- cubic Y2O3 (space group Ia-3), N on O's site next to Si on Y's site, charge +4, C1 symmetry, local vibrational mode: the highest of 6: r2SCAN share of the mode's kinetic energy (on the defect's N) 0.62, share of the mode's kinetic energy (on an O 1.46 Å from the defect's N) 0.14, share of the mode's kinetic energy (on an O 1.48 Å from the defect's N) 0.10, share of the mode's kinetic energy (on the defect's Si) 0.10, angle of the motion from a ⟨110⟩ direction (for the defect's N) 7 degrees
- sapphire (Al$_2$O$_3$), C$_\text{Al}$–Mg$_\text{Al}$, charge +3, C1 symmetry, local vibrational mode: the 3rd highest of 3, mostly of atoms other than the defect's C: r2SCAN (remark: the ground state's spin is unsure) share of the mode's kinetic energy (on an O 1.31 Å from the defect's C) 0.35, share of the mode's kinetic energy (on an O 1.30 Å from the defect's C) 0.33, share of the mode's kinetic energy (on an O 1.28 Å from the defect's C) 0.30
- monoclinic ZrO2 (space group P21/c), Si on Zr's site next to interstitial O, charge -2, at a 3-fold site of O, C1 symmetry, local vibrational mode: the 2nd highest of 3: r2SCAN share of the mode's kinetic energy (on an O 1.65 Å from the defect's Si) 0.39, share of the mode's kinetic energy (on the defect's Si) 0.29, share of the mode's kinetic energy (on an O 1.67 Å from the defect's Si) 0.21, share of the mode's kinetic energy (on an O 1.63 Å from the defect's Si) 0.03
- gallium phosphide (GaP), Si$_\text{Ga}$–Vac$_\text{Ga}$, charge 0, Cs symmetry, local vibrational mode: the 4th highest of 4, mostly of atoms other than the defect's Si, in a phonon gap: r2SCAN (remark: the ground state's spin is unsure) share of the mode's kinetic energy (on a P 2.24 Å from the defect's Si) 0.40, share of the mode's kinetic energy (on a nearby Ga, the higher in share of 2 such) 0.13, share of the mode's kinetic energy (on a nearby Ga, the lower in share of 2 such) 0.11, share of the mode's kinetic energy (on the defect's Si) 0.07, share of the mode's kinetic energy (on a P 2.30 Å from the defect's Si) 0.06, share of the mode's kinetic energy (on a nearby P) 0.02
- 4H-SiC, P$_\text{Si}$–S$_\text{C}$, 4H polytype, charge +1, Cs symmetry, local vibrational mode: the highest of 3, mostly of atoms other than the defect's P, in a phonon gap: r2SCAN share of the mode's kinetic energy (on a C 1.80 Å from the defect's P, the higher in share of 2 such) 0.45, share of the mode's kinetic energy (on a C 1.81 Å from the defect's P) 0.15, share of the mode's kinetic energy (on a Si 2.48 Å from the defect's P, the higher in share of 2 such) 0.10, share of the mode's kinetic energy (on a C 1.80 Å from the defect's P, the lower in share of 2 such) 0.07, share of the mode's kinetic energy (on the defect's P) 0.03, share of the mode's kinetic energy (on a Si 2.48 Å from the defect's P, the lower in share of 2 such) 0.03
- wurtzite GaN (space group P63mc), Mg on Ga's site next to interstitial Be, charge +1, Cs symmetry, local vibrational mode: the 8th highest of 8, mostly of atoms other than the defect's Be, in a phonon gap: r2SCAN share of the mode's kinetic energy (on a Ga 2.26 Å from the defect's Be, the higher in share of 2 such) 0.03, share of the mode's kinetic energy (on a Ga 2.60 Å from the defect's Be, the lower in share of 2 such) 0.03, share of the mode's kinetic energy (on a nearby Ga, the 4th highest in share of 4 such) 0.03, share of the mode's kinetic energy (on a Ga 2.26 Å from the defect's Be, the lower in share of 2 such) 0.03
- 2H-MoS$_2$ (space group P6$_3$/mmc), C$_\text{S}$–Cl$_\text{S}$, 2H polytype, at the measured lattice, charge +1, C3v symmetry, local vibrational mode: the 2nd highest of 2, 2-fold degenerate: r2SCAN share of the mode's kinetic energy (on the defect's C) 0.93
- zinc-blende InP (space group F-43m), Mg on In's site next to P on In's site, charge +1, Cs symmetry, local vibrational mode: the 10th highest of 12 found about its light atoms, in a phonon gap: r2SCAN (remark: further local modes may be missing) share of the mode's kinetic energy (on the defect's P) 0.03, share of the mode's kinetic energy (on a P 2.50 Å from the defect's Mg, the lower in share of 2 such) 0.03, share of the mode's kinetic energy (on a nearby In, the 3rd highest in share of 3 such) 0.02, angle of the motion from a ⟨100⟩ direction (for the defect's Mg) 3 degrees
- diamond-cubic Ge (space group Fd-3m), B on Ge's site next to Bi on Ge's site, at the measured lattice, charge 0, C3v symmetry, local vibrational mode: the highest of 2, 2-fold degenerate: r2SCAN share of the mode's kinetic energy (on the defect's B) 0.93, share of the mode's kinetic energy (on a Ge 2.13 Å from the defect's B, the highest in share of 3 such) 0.02, share of the mode's kinetic energy (on a Ge 2.13 Å from the defect's B, the 2nd highest in share of 3 such) 0.02, share of the mode's kinetic energy (on a Ge 2.13 Å from the defect's B, the 3rd highest in share of 3 such) 0.02
- Cu2O (space group Pn-3m), interstitial H, charge +1, Cs symmetry, local vibrational mode: the 3rd highest of 6 found about its light atoms, a bend or wag of H across its bond to O: r2SCAN (remark: the structure may be metastable in r2SCAN) share of the mode's kinetic energy (on the defect's H) 0.93, share of the mode's kinetic energy (on an O 0.98 Å from the defect's H) 0.07, angle of the motion from a ⟨110⟩ direction (for the defect's H) 4 degrees
- BN (space group F$\bar{4}$3m), C$_\text{B}$–H$_\text{i}$, charge 0, C3v symmetry, local vibrational mode: the highest of 2, mainly a stretch of C-H: r2SCAN share of the mode's kinetic energy (on the defect's H) 0.94, share of the mode's kinetic energy (on the defect's C) 0.05, angle of the motion from a ⟨111⟩ direction (for the defect's H) 1 degrees
- gallium arsenide (GaAs), C$_\text{As}$–Si$_\text{Ga}$, charge 0, C3v symmetry, local vibrational mode: the 4th highest of 4: r2SCAN share of the mode's kinetic energy (on an As 2.46 Å from the defect's Si, the 2nd highest in share of 3 such) 0.04, share of the mode's kinetic energy (on an As 2.46 Å from the defect's Si, the 3rd highest in share of 3 such) 0.03, angle of the motion from a ⟨111⟩ direction (for the defect's Si) 2 degrees
- diamond (C), Ge$_\text{C}$–N$_\text{C}$, charge -1, Cs symmetry, local vibrational mode: the only one: r2SCAN share of the mode's kinetic energy (on the defect's N) 0.50, share of the mode's kinetic energy (on a C 1.37 Å from the defect's N) 0.24, share of the mode's kinetic energy (on a C 1.38 Å from the defect's N) 0.22, angle of the motion from a ⟨110⟩ direction (for the defect's N) 2 degrees
- wurtzite ZnO (space group P63mc), Mg on Zn's site next to interstitial Li, charge +1, Cs symmetry, local vibrational mode: the highest of 5: r2SCAN (remark: may lie within the host's longitudinal optical band) share of the mode's kinetic energy (on the defect's Li) 0.34, share of the mode's kinetic energy (on an O 1.92 Å from the defect's Li, the highest in share of 3 such) 0.07, share of the mode's kinetic energy (on an O 1.92 Å from the defect's Li, the 2nd highest in share of 3 such) 0.05, share of the mode's kinetic energy (on an O 1.96 Å from the defect's Mg, the higher in share of 2 such) 0.03, share of the mode's kinetic energy (on an O 1.92 Å from the defect's Li, the 3rd highest in share of 3 such) 0.02, share of the mode's kinetic energy (on an O 1.96 Å from the defect's Mg, the lower in share of 2 such) 0.02
- zinc-blende AlAs (space group F-43m), Be on Al's site next to Si on Al's site, charge 0, Cs symmetry, local vibrational mode: the 3rd highest of 3: r2SCAN (remark: may lie within the host's longitudinal optical band) share of the mode's kinetic energy (on the defect's Be) 0.72, share of the mode's kinetic energy (on the defect's Si) 0.06, angle of the motion from a ⟨110⟩ direction (for the defect's Be) 17 degrees
- hafnium zirconium oxide (HfZrO$_4$) (space group Pc), Al$_\text{Zr}$–C$_\text{O}$, polar orthorhombic phase, Hf and Zr in alternate (001) planes, charge +3, at a 3-fold site of O, C1 symmetry, local vibrational mode: the 2nd highest of 3, an asymmetric O-C-O stretch: r2SCAN share of the mode's kinetic energy (on the defect's C) 0.67, share of the mode's kinetic energy (on an O 1.31 Å from the defect's C) 0.23, share of the mode's kinetic energy (on an O 1.29 Å from the defect's C) 0.09
- cadmium telluride (CdTe), point defect F$_\text{Te}$, charge -1, C2v symmetry, local vibrational mode: the highest of 2, an asymmetric Cd-F-Cd stretch: r2SCAN share of the mode's kinetic energy (on the defect's F) 0.93, share of the mode's kinetic energy (on a Cd 2.21 Å from the defect's F, the higher in share of 2 such) 0.03, share of the mode's kinetic energy (on a Cd 2.21 Å from the defect's F, the lower in share of 2 such) 0.03, angle of the motion from a ⟨110⟩ direction (for the defect's F) 0 degrees
- anatase TiO$_2$ (space group I4$_1$/amd), Al$_\text{Ti}$–N$_\text{O}$, charge +4, C1 symmetry, local vibrational mode: the highest of 4: r2SCAN (remark: the structure may be metastable in r2SCAN) share of the mode's kinetic energy (on the defect's N) 0.55, share of the mode's kinetic energy (on an O 1.26 Å from the defect's N) 0.29, share of the mode's kinetic energy (on an O 1.27 Å from the defect's N) 0.16, angle of the motion from the c axis (for the defect's N) 86 degrees
- cubic BAs, C$_\text{As}$–C$_\text{As}$, charge 0, Cs symmetry, local vibrational mode: the 3rd highest of 12 found about its light atoms: r2SCAN (remark: the structure may be metastable in r2SCAN; further local modes may be missing) share of the mode's kinetic energy (on the defect's C with the longer distance to its nearest B) 0.59, share of the mode's kinetic energy (on a B 1.62 Å from the defect's C, the higher in share of 2 such) 0.19, share of the mode's kinetic energy (on a B 1.62 Å from the defect's C, the lower in share of 2 such) 0.18, share of the mode's kinetic energy (on a B 1.63 Å from the defect's C) 0.02, angle of the motion from a ⟨110⟩ direction (for the defect's C with the longer distance to its nearest B) 1 degrees
- A-type La$_2$O$_3$, Vac$_\text{La}$–H$_\text{i}$, charge -2, C1 but nearly Cs symmetry, local vibrational mode: the 2nd highest of 3, a bend or wag of H across its bond to O: r2SCAN share of the mode's kinetic energy (on the defect's H) 0.88, share of the mode's kinetic energy (on an O 0.97 Å from the defect's H) 0.05, angle of the motion from the c axis (for the defect's H) 17 degrees
- 2H-WSe$_2$ (space group P6$_3$/mmc), N$_\text{Se}$–N$_\text{Se}$, 2H polytype, at the measured lattice, charge 0, Cs symmetry, local vibrational mode: the 2nd highest of 8, shared by the defect's N and N: r2SCAN share of the mode's kinetic energy (on the other of the defect's two N) 0.53, share of the mode's kinetic energy (on one of the defect's two N) 0.42, angle of the motion from the c axis (for the other of the defect's two N) 22 degrees
- aluminum nitride (AlN), Be$_\text{Al}$–Be$_\text{Al}$, charge -1, Cs symmetry, local vibrational mode: the only one, in a phonon gap: r2SCAN share of the mode's kinetic energy (on the defect's Be with the longer distance to its nearest N) 0.19, share of the mode's kinetic energy (on an N 1.82 Å from the defect's Be, the higher in share of 2 such) 0.07, share of the mode's kinetic energy (on a nearby Al, the higher in share of 2 such) 0.07, share of the mode's kinetic energy (on a nearby Al, the lower in share of 2 such) 0.06, share of the mode's kinetic energy (on an N 1.82 Å from the defect's Be, the lower in share of 2 such) 0.03
- Si2N2O (space group Cmc21), Al on Si's site next to Al on Si's site, charge 0, C1 symmetry, local vibrational mode: the highest of 2, mainly a stretch of N-Al, in a phonon gap: r2SCAN share of the mode's kinetic energy (on an N 1.85 Å from the defect's Al) 0.64, share of the mode's kinetic energy (on the defect's Al) 0.11, share of the mode's kinetic energy (on a nearby N) 0.04
- cassiterite (SnO$_2$), Zn$_\text{Sn}$–H$_\text{i}$, charge -1, C1 symmetry, local vibrational mode: the highest of 2, mainly a stretch of O-H: r2SCAN share of the mode's kinetic energy (on the defect's H) 0.94, share of the mode's kinetic energy (on an O 0.98 Å from the defect's H) 0.06, angle of the motion from the c axis (for the defect's H) 67 degrees
- α-quartz GeO$_2$ (space group P3$_1$21), Si$_\text{Ge}$–Si$_\text{Ge}$, charge 0, C1 symmetry, local vibrational mode: the 11th highest of 16, in a phonon gap: r2SCAN (remark: may lie within the host's longitudinal optical band) share of the mode's kinetic energy (on one of the defect's two Si) 0.30, share of the mode's kinetic energy (on an O 1.62 Å from the defect's Si, the higher in share of 2 such) 0.18, share of the mode's kinetic energy (on an O 1.62 Å from the defect's Si, the lower in share of 2 such) 0.13, share of the mode's kinetic energy (on a nearby Ge, the higher in share of 2 such) 0.10, share of the mode's kinetic energy (on a nearby Ge, the lower in share of 2 such) 0.08, share of the mode's kinetic energy (on the other of the defect's two Si) 0.04
- HfSiO$_4$ (space group I4$_1$/amd), B$_\text{Si}$–P$_\text{Si}$, charge 0, Cs symmetry, local vibrational mode: the 2nd highest of 6, mostly of atoms other than the defect's P and B, in a phonon gap: r2SCAN share of the mode's kinetic energy (on an O 1.51 Å from the defect's B, the highest in share of 4 such) 0.24, share of the mode's kinetic energy (on an O 1.51 Å from the defect's B, the 2nd highest in share of 4 such) 0.24, share of the mode's kinetic energy (on an O 1.51 Å from the defect's B, the 3rd highest in share of 4 such) 0.24, share of the mode's kinetic energy (on an O 1.51 Å from the defect's B, the 4th highest in share of 4 such) 0.22